{"formula": "CoNiB2", "sg": "Pmn21", "xc": "LDA", "D(E_F) [states/eV per atom]": 0.441}